Relaxed structures from a DFT study of Cu on Ga's site near the interface of amorphous Al2O3 on amorphous InGa3Zn2O8

They can include metastable forms and reference structures, such as a clean host or a free molecule. Learned potentials proposed many of the starting structures, and made any amorphous part.

A periodic cell (Al52CuGa29In10O158Zn20, charge -1, net moment 1 μB), relaxed in r2SCAN:
270
Lattice="11 0 0 0 11 0 0 0 25.3497" pbc="T T T"
Ga 8.361 3.907 0.23
O 7.864 9.373 0.221
O 0.276 9.903 0.277
In 2.506 3.899 0.433
Zn 7.566 0.329 0.715
Zn 3.6 0.672 0.677
O 5.618 7.195 0.756
Ga 9.579 9.084 0.924
Ga 5.536 5.236 0.959
Ga 3.418 7.339 1.007
O 5.782 3.187 1.207
O 3.677 5.469 1.15
O 8.939 5.462 1.163
In 10.972 6.185 1.247
O 1.499 7.725 1.191
O 8.97 2.818 1.609
O 2.982 2.284 1.671
Zn 10.915 2.86 1.696
O 3.282 10.097 1.72
O 0.347 0.978 1.762
Zn 1.429 9.709 1.9
O 8.974 10.549 2.132
O 6.266 0.342 2.174
O 0.782 4.455 2.314
O 9.854 7.79 2.319
Ga 6.029 2.085 2.616
O 5.992 5.5 2.801
Zn 8.29 6.391 2.781
O 3.906 7.812 2.781
O 7.248 7.987 3.118
Ga 10.274 0.369 3.167
Zn 8.69 3.651 3.288
Ga 5.603 7.283 3.32
Ga 3.829 9.847 3.448
Ga 2.812 2.003 3.453
In 7.276 10.006 3.475
O 0.368 9.822 3.596
O 7.27 2.432 3.939
O 4.638 2.524 3.862
Zn 4.765 4.562 3.908
O 0.945 6.711 3.853
Ga 10.7 8.061 3.954
O 2.838 0.332 4.118
Ga 1.258 4.804 4.071
O 9.996 1.863 4.271
O 8.704 5.22 4.309
Zn 2.783 7.13 4.351
O 5.402 9.758 4.383
O 1.744 2.941 4.567
O 3.096 5.201 4.668
O 8.669 10.672 4.915
O 2.939 8.916 5.04
Zn 1.585 10.344 5.139
Ga 8.298 1.506 5.217
O 5.125 7.218 5.151
Ga 5.48 2.43 5.565
O 5.894 4.244 5.616
O 9.994 7.972 5.611
O 0.51 4.693 5.812
Zn 10.689 2.905 5.868
Ga 4.614 8.855 5.981
O 6.638 1.114 6.101
In 7.797 4.973 6.226
Zn 4.79 5.85 6.399
O 8.747 2.841 6.5
In 2.428 3.854 6.529
Zn 10.735 6.324 6.597
O 4.037 2.432 6.728
In 9.116 9.555 6.693
O 0.504 10.28 6.674
O 4.527 10.452 6.986
O 7.07 9.155 7.174
O 0.951 2.447 7.426
O 1.369 7.053 7.391
Ga 6.303 10.803 7.419
O 9.201 5.684 7.486
O 6.301 6.017 7.628
O 3.628 5.092 7.733
Zn 1.463 0.555 7.786
O 4.205 8.055 7.795
Ga 0.838 8.718 7.756
O 8.84 0.237 8.087
Ga 4.437 1.929 8.447
O 10.096 8.751 8.424
In 8.044 2.227 8.5
O 6.127 1.192 8.693
Zn 2.876 6.699 8.699
Ga 3.846 9.8 8.675
In 6.18 7.824 8.77
O 1.996 9.577 8.846
O 3.148 0.744 8.888
Ga 5.444 4.841 8.939
O 7.122 4.011 9.051
Ga 0.374 2.761 9.198
Zn 8.744 5.17 9.281
O 9.657 3.236 9.532
O 4.497 3.31 9.648
O 5.518 9.739 9.574
O 0.259 0.894 9.676
O 1.626 3.97 9.8
Ga 9.591 10.973 9.792
O 7.781 7.285 9.948
O 4.856 6.309 9.959
Ga 9.496 7.917 9.952
Zn 1.913 0.071 10.37
O 10.067 6.232 10.367
O 2.043 6.958 10.544
Zn 6.302 0.256 10.572
O 8.211 1.034 10.56
Ga 3.084 3.355 10.821
O 9.874 9.515 10.931
In 0.748 5.408 11.181
O 3.027 9.805 11.253
O 2.452 1.752 11.486
In 9.188 2.607 11.684
Ga 4.54 6.316 11.793
Zn 7.899 6.326 11.801
Ga 2.228 8.285 11.834
O 5.306 1.051 12.028
O 0.031 3.551 12.049
O 3.543 4.666 12.04
O 8.224 4.434 12.132
Zn 3.706 0.136 12.507
O 6.142 6.701 12.53
O 10.325 1.054 12.779
Ga 1.094 1.548 12.776
O 8.57 7.894 12.812
Ga 9.891 9.138 12.803
O 3.539 7.484 12.901
O 0.689 8.367 12.965
O 0.69 5.67 13.285
Ga 6.246 1.727 13.435
Cu 6.702 8.342 13.435
O 2.005 0.055 13.477
O 8.083 2.084 13.639
O 6.023 3.575 13.663
Al 0.176 4.083 13.822
Zn 4.176 4.094 13.75
Al 7.826 4.07 13.819
O 6.652 10.228 13.779
O 1.387 2.8 14.031
Al 0.754 7.103 14.249
O 9.755 10.049 14.403
Ga 9.467 0.949 14.571
O 9.562 4.033 14.573
Al 3.814 7.525 14.727
O 7.523 5.586 14.797
O 4.222 5.703 14.957
O 5.716 7.655 15.107
O 3.405 9.309 15.078
Al 2.046 10.483 15.123
O 5.567 1.382 15.184
O 2.152 6.857 15.243
O 10.367 7.311 15.285
Al 6.542 10.872 15.367
O 3.331 3.444 15.514
Al 5.894 5.844 15.574
Al 8.8 6.521 15.687
Al 1.539 2.536 15.806
Al 2.585 5.17 15.831
O 10.59 1.926 15.879
O 0.871 4.324 15.866
Al 9.976 9.022 15.892
O 8.15 0.367 15.966
O 2.341 0.964 16.032
O 0.712 9.678 16.03
O 8.316 8.236 16.087
Al 4.847 2.733 16.17
Al 9.883 3.6 16.357
O 5.854 4.174 16.47
O 5.778 9.836 16.54
Al 6.621 8.234 16.693
Al 4.116 9.356 16.72
O 8.175 2.916 16.939
O 9.081 5.226 16.916
O 4.145 7.672 17.096
O 6.767 6.399 17.153
Al 7.39 4.481 17.319
Al 8.079 1.261 17.487
O 2.665 5.331 17.589
O 2.974 10.215 17.64
O 4.399 1.987 17.67
O 1.651 2.593 17.761
Al 1.213 9.647 17.761
Al 2.784 1.045 17.898
O 10.293 9.154 18.137
O 10.432 3.506 18.182
Al 2.95 6.996 18.16
O 1.492 7.984 18.234
O 6.642 0.666 18.334
Al 1.29 4.368 18.32
O 6.945 8.572 18.436
O 9.464 0.865 18.516
Al 0.035 1.836 18.519
O 1.004 0.242 18.575
O 0.227 5.766 18.603
Al 9.562 5.092 18.932
Al 7.346 6.875 18.899
Al 10.845 7.477 18.952
O 7.609 4.808 19.059
O 9.091 6.897 19.086
Al 5.232 1.595 19.209
Al 6.48 10.095 19.34
Al 9.548 10.279 19.351
O 3.495 0.964 19.668
O 4.844 9.38 19.681
O 3.541 6.822 19.798
O 6.057 2.95 20.131
O 1.98 4.265 20.064
O 6.06 6.473 20.069
O 0.575 1.923 20.241
O 8.045 10.087 20.227
Al 1.087 0.176 20.469
Al 6.257 4.736 20.501
O 5.812 0.502 20.625
Al 5.005 7.85 20.646
O 2.209 9.768 20.599
O 9.874 4.723 20.664
O 0.281 7.532 20.679
Al 3.887 10.509 20.675
Al 3.028 5.511 20.828
O 10.534 10.356 20.779
Al 1.399 3.054 21.241
O 4.463 4.632 21.399
Al 6.657 1.857 21.477
Al 0.125 5.858 21.517
Al 1.828 8.169 21.532
O 6.342 8.561 21.668
O 1.878 6.258 21.935
O 3.683 8.201 21.9
Al 7.693 9.572 21.891
O 8.339 2.357 21.98
O 7.279 4.901 22.026
Al 8.971 4.235 22.143
O 1.104 0.426 22.273
O 2.777 2.47 22.256
O 0.484 3.98 22.396
O 4.012 10.947 22.489
Al 10.722 10.194 22.588
Al 4.218 3.42 22.668
O 9.19 9.068 22.717
O 5.712 2.485 22.85
O 9.862 6.052 22.756
O 7.194 0.096 22.865
Al 2.575 0.842 23.046
O 0.912 8.848 23.04
Al 6.655 5.774 23.447
Al 8.52 1.354 23.46
O 5.079 6.391 23.477
Al 9.32 7.485 23.547
Al 4.292 7.915 23.497
Al 5.467 10.805 23.535
O 10.03 0.486 23.878
O 9.319 3.796 23.948
Al 0.086 3.975 24.074
O 7.658 7.113 24.058
O 5.447 9.152 24.176
O 4.099 3.499 24.431
O 2.956 8.02 24.645
O 2.154 0.566 24.701
Al 5.759 2.609 24.77
O 6.691 4.581 24.83
Al 1.127 8.396 24.781
O 5.171 0.878 24.901
O 7.586 1.921 24.868
O 0.967 5.176 24.999
O 10.34 7.707 24.986
O 0.552 2.604 25.091
Al 6.648 8.196 25.08
Al 0.443 0.758 25.234

A periodic cell (Al52CuGa29In10O158Zn20, charge +3, net moment 1 μB), relaxed in r2SCAN:
270
Lattice="11 0 0 0 11 0 0 0 25.3497" pbc="T T T"
O 7.877 9.382 0.224
Ga 8.35 3.887 0.28
O 0.314 9.915 0.286
In 2.538 3.915 0.442
Zn 7.589 0.337 0.663
Zn 3.633 0.679 0.726
O 5.582 7.219 0.687
Ga 9.611 9.1 0.924
Ga 5.552 5.246 0.956
Ga 3.47 7.355 1.046
O 8.989 5.447 1.114
O 5.824 3.205 1.215
O 3.702 5.472 1.203
O 1.549 7.735 1.228
In 0.018 6.194 1.262
O 9.04 2.782 1.597
O 3.03 2.306 1.686
Zn 10.983 2.882 1.715
O 3.34 10.077 1.74
O 0.426 0.999 1.79
Zn 1.478 9.718 1.911
O 6.302 0.356 2.149
O 9.022 10.563 2.112
O 0.832 4.482 2.337
O 9.881 7.79 2.313
Ga 6.058 2.088 2.616
Zn 8.318 6.395 2.71
O 6.036 5.525 2.789
O 3.971 7.807 2.831
Ga 10.318 0.376 3.15
O 7.281 7.994 3.058
Zn 8.76 3.614 3.266
Ga 5.662 7.286 3.376
In 7.314 10.01 3.412
Ga 2.835 2.01 3.456
Ga 3.889 9.868 3.469
O 0.403 9.83 3.598
Zn 4.759 4.555 3.816
O 4.663 2.537 3.863
O 7.292 2.453 3.945
O 0.965 6.727 3.894
Ga 10.714 8.082 3.939
O 2.884 0.347 4.133
Ga 1.29 4.838 4.093
O 8.794 5.223 4.218
O 10.025 1.861 4.263
Zn 2.782 7.181 4.336
O 5.467 9.786 4.399
O 1.799 2.989 4.576
O 3.18 5.264 4.747
O 8.649 10.685 4.901
O 3.015 8.93 5.069
Zn 1.629 10.34 5.128
Ga 8.323 1.515 5.2
O 5.302 7.255 5.231
Ga 5.499 2.47 5.559
O 5.902 4.288 5.57
O 10.017 7.998 5.6
Zn 10.736 2.899 5.822
O 0.537 4.707 5.835
Ga 4.7 8.899 5.995
In 7.834 4.95 6.057
O 6.688 1.217 6.185
Zn 4.732 5.832 6.296
O 8.784 2.897 6.453
In 2.433 3.847 6.547
Zn 10.735 6.344 6.545
In 9.072 9.541 6.638
O 0.538 10.317 6.656
O 4.073 2.483 6.754
O 4.561 10.501 7.011
O 7.036 9.164 7.18
O 0.952 2.457 7.415
O 9.108 5.803 7.372
O 1.324 7.074 7.422
Ga 6.343 10.847 7.43
O 6.249 6.005 7.592
Zn 1.506 0.584 7.738
O 3.658 5.126 7.73
Ga 0.835 8.767 7.722
O 4.224 8.075 7.779
O 8.779 0.255 8.005
In 8.009 2.246 8.387
O 10.085 8.871 8.417
Ga 4.438 1.927 8.459
O 6.127 1.212 8.75
Zn 2.858 6.78 8.669
Ga 3.847 9.83 8.667
In 6.155 7.864 8.777
O 3.128 0.767 8.901
O 7.051 4.113 8.884
Ga 5.293 4.853 8.905
O 2.012 9.563 8.85
Zn 8.781 5.145 9.12
Ga 0.334 2.752 9.171
O 9.593 3.237 9.457
O 5.479 9.737 9.628
O 0.223 0.9 9.663
O 4.489 3.304 9.687
Ga 9.59 10.912 9.67
O 1.619 3.945 9.771
O 4.81 6.358 9.913
O 7.787 7.286 9.866
Ga 9.503 7.908 9.875
Zn 1.866 0.077 10.349
O 10.041 6.195 10.269
O 8.221 0.952 10.52
O 2.005 6.968 10.523
Zn 6.316 0.238 10.577
Ga 3.057 3.359 10.84
O 9.891 9.489 10.884
In 0.733 5.399 11.095
O 2.964 9.846 11.278
O 2.495 1.756 11.556
In 9.158 2.487 11.621
Zn 7.977 6.169 11.555
Ga 4.547 6.341 11.739
Ga 2.218 8.291 11.798
O 0.028 3.449 11.921
O 3.531 4.708 12.026
O 8.271 4.335 12.111
O 5.42 0.832 12.216
O 6.231 6.487 12.378
Zn 3.661 0.139 12.534
O 8.723 7.705 12.668
Ga 9.945 9.073 12.702
O 10.323 1.065 12.818
Ga 1.101 1.569 12.809
O 3.569 7.52 12.84
O 0.707 8.325 12.984
O 0.506 5.609 13.202
Cu 7.008 7.892 13.391
O 1.958 0.07 13.524
Ga 6.18 1.876 13.478
O 8.026 1.998 13.625
Al 0.014 4.001 13.63
O 6.052 3.674 13.767
Al 7.852 4.121 13.804
Zn 4.225 4.356 13.756
O 1.259 2.843 14.113
Al 0.688 7 14.193
O 6.196 9.631 14.24
O 9.629 9.984 14.279
Ga 9.404 0.905 14.524
O 9.525 3.967 14.587
Al 3.728 7.541 14.662
O 7.551 5.66 14.791
O 4.611 5.999 14.829
O 5.773 8.291 14.804
O 2.158 6.62 15.083
O 3.267 9.258 15.112
O 5.475 1.376 15.181
Al 1.966 10.488 15.164
O 10.354 7.256 15.302
O 3.405 3.638 15.433
Al 6.357 10.893 15.574
Al 6.012 5.63 15.717
Al 8.785 6.503 15.81
Al 9.948 9.001 15.751
O 8.047 0.263 15.932
O 10.496 1.823 15.888
Al 1.289 2.407 15.872
Al 2.357 5.04 15.9
O 2.317 0.982 16.042
O 0.752 4.21 16.124
O 8.324 8.26 16.1
O 0.587 9.719 16.065
Al 4.75 2.738 16.195
Al 9.867 3.54 16.392
O 5.897 4.084 16.595
O 5.651 9.829 16.743
Al 6.679 8.337 16.808
Al 3.994 9.29 16.755
O 8.194 2.759 16.944
O 8.979 5.124 16.952
O 4.098 7.591 16.979
O 6.702 6.536 17.099
Al 8.102 1.12 17.502
Al 7.426 4.213 17.473
O 2.641 5.266 17.602
O 2.875 10.182 17.65
O 4.343 1.978 17.69
O 1.568 2.512 17.816
Al 1.109 9.61 17.828
Al 2.723 1.011 17.956
Al 2.932 6.932 18.116
O 1.485 7.921 18.187
O 6.623 0.636 18.322
O 10.337 3.431 18.259
Al 1.234 4.301 18.322
O 10.325 9.102 18.324
O 7.007 8.591 18.517
O 9.433 0.758 18.579
Al 10.972 1.784 18.649
O 0.202 5.719 18.583
O 0.966 0.211 18.653
Al 7.339 6.85 18.921
Al 9.565 5.062 18.973
Al 10.847 7.428 18.988
O 7.547 4.809 19.101
O 9.077 6.845 19.058
Al 5.205 1.591 19.243
Al 6.461 10.114 19.391
Al 9.532 10.201 19.478
O 3.476 0.922 19.684
O 4.863 9.314 19.75
O 3.543 6.756 19.751
O 1.955 4.222 20.059
O 6.08 6.499 20.136
O 6.079 2.898 20.17
O 0.539 1.886 20.335
O 8.001 10.016 20.33
Al 1.067 0.135 20.542
O 5.785 0.458 20.603
Al 6.221 4.694 20.563
Al 4.875 7.752 20.609
O 2.192 9.718 20.618
O 9.877 4.733 20.69
O 0.259 7.473 20.718
Al 3.868 10.477 20.702
Al 3.003 5.46 20.809
O 10.501 10.357 20.9
Al 1.413 3.028 21.274
O 4.459 4.608 21.371
Al 6.694 1.746 21.561
Al 0.143 5.81 21.58
Al 1.793 8.147 21.574
O 6.406 8.477 21.786
O 1.904 6.24 21.938
O 3.687 8.161 21.905
O 8.372 2.384 21.961
O 7.284 4.901 22.043
Al 7.748 9.664 22.036
Al 8.958 4.232 22.125
O 1.138 0.397 22.332
O 2.796 2.467 22.279
O 0.518 3.996 22.408
O 4.006 10.929 22.498
Al 4.236 3.423 22.684
Al 10.738 10.217 22.698
O 7.098 0.147 22.805
O 9.87 5.969 22.848
O 9.207 9.081 22.836
O 5.718 2.481 22.866
Al 2.603 0.848 23.087
O 0.918 8.824 23.075
O 5.085 6.344 23.415
Al 6.675 5.768 23.465
Al 4.278 7.849 23.51
Al 5.456 10.838 23.537
Al 8.794 1.758 23.582
Al 9.355 7.455 23.6
O 10.087 0.576 23.948
O 9.359 3.6 23.937
O 5.543 9.101 23.995
Al 0.13 3.998 24.09
O 7.677 7.105 24.068
O 4.13 3.517 24.447
O 2.205 0.575 24.742
O 2.993 8.037 24.675
Al 5.769 2.604 24.78
O 6.727 4.598 24.843
Al 1.163 8.398 24.819
O 5.191 0.863 24.929
O 7.592 1.964 24.882
O 0.999 5.208 25.002
O 10.377 7.705 25.022
O 0.628 2.639 25.113
Al 6.683 8.2 25.074
Al 0.507 0.782 25.279

A periodic cell (Al52CuGa29In10O158Zn20, charge +4), relaxed in r2SCAN:
270
Lattice="11 0 0 0 11 0 0 0 25.3497" pbc="T T T"
Ga 8.323 3.76 0.205
O 7.857 9.364 0.222
O 0.263 9.859 0.268
In 2.508 3.88 0.446
Zn 7.559 0.304 0.741
Zn 3.6 0.668 0.718
O 5.567 7.147 0.669
Ga 9.572 9.075 0.935
Ga 5.537 5.207 0.982
Ga 3.406 7.295 1.041
O 5.793 3.195 1.214
O 3.674 5.426 1.22
O 1.5 7.702 1.239
In 10.984 6.155 1.327
O 8.903 5.263 1.371
O 9.032 2.716 1.593
O 2.984 2.282 1.7
O 3.289 10.085 1.742
O 0.375 0.911 1.78
Zn 10.981 2.796 1.759
Zn 1.426 9.738 1.894
O 8.975 10.53 2.134
O 6.271 0.382 2.213
O 9.833 7.761 2.336
O 0.756 4.425 2.386
Ga 6.057 2.124 2.642
O 6.005 5.527 2.817
Zn 8.265 6.501 2.82
O 3.911 7.802 2.801
O 7.183 8.052 3.007
Zn 8.667 3.862 3.06
Ga 10.266 0.342 3.189
Ga 5.593 7.295 3.366
Ga 2.832 2.018 3.481
Ga 3.835 9.868 3.465
In 7.265 10.037 3.49
O 0.373 9.803 3.599
O 7.375 2.607 3.843
O 4.66 2.555 3.875
Zn 4.734 4.584 3.874
O 0.914 6.688 3.878
Ga 10.699 8.069 3.957
O 2.864 0.354 4.148
Ga 1.264 4.804 4.123
O 10.08 1.855 4.277
O 8.727 5.281 4.292
Zn 2.737 7.16 4.321
O 5.399 9.763 4.411
O 1.801 2.979 4.621
O 3.126 5.259 4.753
O 8.67 10.746 4.878
O 2.931 8.92 5.043
Ga 8.332 1.618 5.117
Zn 1.581 10.369 5.118
O 5.207 7.258 5.204
Ga 5.422 2.488 5.6
O 5.867 4.284 5.61
O 9.988 8.002 5.615
Zn 10.732 2.865 5.865
O 0.505 4.693 5.869
O 6.647 1.193 5.989
Ga 4.588 8.882 5.991
In 7.787 4.965 6.162
Zn 4.749 5.867 6.358
O 8.753 2.912 6.461
In 2.419 3.864 6.591
Zn 10.725 6.349 6.551
In 9.142 9.635 6.645
O 0.503 10.318 6.649
O 4.026 2.463 6.789
O 4.517 10.491 6.987
O 7.094 9.237 7.168
Ga 6.3 10.877 7.276
O 9.141 5.8 7.436
O 1.339 7.07 7.386
O 0.964 2.442 7.453
O 6.279 6.051 7.589
Ga 0.852 8.762 7.708
Zn 1.518 0.56 7.767
O 3.665 5.122 7.756
O 4.198 8.089 7.785
O 8.911 0.304 8.025
In 8.061 2.233 8.425
O 10.116 8.854 8.419
Ga 4.462 1.955 8.496
O 6.156 1.196 8.638
Zn 2.873 6.757 8.656
In 6.188 7.898 8.718
Ga 3.857 9.848 8.687
O 2.005 9.628 8.8
O 3.172 0.78 8.94
Ga 5.413 4.871 8.907
O 7.112 4.045 8.96
Ga 0.378 2.74 9.221
Zn 8.788 5.098 9.172
O 9.646 3.244 9.495
O 0.255 0.906 9.725
O 4.538 3.336 9.7
O 5.467 9.726 9.653
Ga 9.624 10.932 9.714
O 1.66 3.944 9.818
O 4.859 6.369 9.91
O 7.763 7.392 9.933
Ga 9.493 7.923 9.851
Zn 1.912 0.142 10.379
O 9.96 6.213 10.379
Zn 6.318 0.26 10.513
O 8.227 0.969 10.525
O 1.942 6.963 10.466
Ga 3.126 3.379 10.879
O 9.879 9.485 10.914
In 0.695 5.373 11.085
O 2.952 9.826 11.243
O 2.518 1.782 11.588
Zn 8.032 6.227 11.606
In 9.144 2.499 11.658
Ga 4.553 6.418 11.707
Ga 2.142 8.296 11.725
O 10.992 3.448 11.938
O 3.641 4.751 12.038
O 5.384 1.004 12.08
O 8.232 4.385 12.154
O 6.26 6.816 12.336
Zn 3.752 0.073 12.496
Ga 9.943 9.131 12.741
O 10.373 1.029 12.838
O 3.474 7.508 12.785
O 8.617 7.803 12.812
Ga 1.163 1.506 12.858
O 0.667 8.295 12.959
Cu 6.894 8.357 13.039
O 0.482 5.581 13.189
Ga 6.205 1.878 13.428
O 5.479 9.416 13.409
O 2.071 0.02 13.548
O 8.054 1.97 13.61
Al 0.011 3.97 13.647
O 6.083 3.669 13.83
Zn 4.309 4.454 13.784
O 6.69 10.099 13.785
Al 7.848 4.174 13.855
O 1.268 2.82 14.129
Al 0.67 6.966 14.166
O 9.696 9.984 14.353
Ga 9.436 0.896 14.539
O 9.515 3.965 14.614
Al 3.578 7.475 14.578
O 4.772 6.211 14.729
O 7.548 5.709 14.835
O 2.137 6.532 15.059
O 3.34 9.155 15.122
O 5.512 1.35 15.154
Al 2.095 10.462 15.205
O 10.403 7.235 15.324
O 3.482 3.732 15.418
Al 6.463 10.892 15.488
Al 6.02 5.765 15.802
Al 8.828 6.495 15.813
Al 10.059 8.993 15.822
O 10.489 1.816 15.908
Al 1.254 2.375 15.883
Al 2.315 4.991 15.944
O 8.094 0.255 15.968
O 2.35 1.008 16.027
O 0.73 4.179 16.119
O 8.434 8.265 16.149
O 0.702 9.683 16.06
Al 4.809 2.775 16.16
Al 9.854 3.524 16.423
O 5.795 9.537 16.366
O 5.902 4.175 16.614
Al 4.101 9.16 16.768
O 8.164 2.737 17
O 8.986 5.115 16.973
O 4.112 7.48 17.043
Al 6.959 8.402 17.036
O 6.762 6.625 17.18
Al 7.432 4.218 17.497
O 2.963 10.173 17.534
Al 8.07 1.084 17.554
O 4.389 1.985 17.642
O 2.614 5.229 17.639
O 1.582 2.497 17.818
Al 1.195 9.587 17.817
Al 2.773 1.006 17.914
Al 2.946 6.884 18.181
O 1.512 7.902 18.211
O 10.34 9.08 18.25
O 6.585 0.498 18.325
O 10.354 3.411 18.279
Al 1.235 4.264 18.378
O 9.478 0.743 18.538
O 1.03 0.179 18.629
Al 0.002 1.752 18.636
O 0.206 5.694 18.613
O 7.13 8.608 18.715
Al 9.573 5.025 19.025
Al 10.868 7.413 18.979
O 7.576 4.806 19.131
Al 7.368 6.802 19.05
O 9.113 6.824 19.136
Al 5.228 1.519 19.189
Al 9.567 10.199 19.445
O 3.506 0.903 19.634
O 4.773 9.326 19.611
Al 6.477 10.012 19.689
O 3.541 6.749 19.812
O 6.07 2.887 20.112
O 1.942 4.206 20.106
O 6.04 6.439 20.154
O 0.55 1.844 20.33
O 8.113 10.271 20.395
Al 1.096 0.099 20.53
Al 6.189 4.675 20.575
Al 4.952 7.819 20.632
O 2.22 9.7 20.616
O 5.769 0.463 20.663
O 9.881 4.65 20.732
O 0.316 7.422 20.71
Al 3.877 10.467 20.681
Al 3.018 5.443 20.842
O 10.588 10.226 20.842
Al 1.39 2.991 21.303
O 4.448 4.559 21.407
O 6.36 8.749 21.437
Al 6.654 1.812 21.499
Al 0.142 5.753 21.614
Al 1.836 8.135 21.587
O 3.699 8.163 21.922
O 8.329 2.328 21.997
O 7.261 4.853 22.049
O 1.902 6.228 21.961
Al 7.745 9.609 21.995
Al 8.93 4.163 22.175
O 1.119 0.351 22.327
O 2.776 2.404 22.282
O 0.543 3.984 22.455
O 4.006 10.897 22.503
Al 4.203 3.36 22.693
Al 10.738 10.147 22.659
O 9.858 6.004 22.805
O 9.205 9.031 22.795
O 7.189 0.098 22.931
O 5.702 2.442 22.863
Al 2.585 0.786 23.092
O 0.908 8.769 23.078
O 5.09 6.368 23.395
Al 8.53 1.346 23.489
Al 6.667 5.737 23.471
Al 4.276 7.879 23.537
Al 9.332 7.439 23.596
Al 5.454 10.793 23.557
O 10.031 0.472 23.905
O 9.327 3.735 23.96
Al 0.087 3.95 24.124
O 7.649 7.096 24.06
O 5.479 9.109 24.114
O 4.099 3.487 24.448
O 2.162 0.534 24.746
O 2.948 7.966 24.676
Al 5.733 2.583 24.786
O 6.705 4.569 24.845
Al 1.119 8.335 24.828
O 5.166 0.853 24.932
O 7.577 1.927 24.895
O 0.573 2.58 25.128
O 0.946 5.161 25.059
O 10.323 7.633 25.054
Al 6.652 8.187 25.087
Al 0.444 0.729 25.251
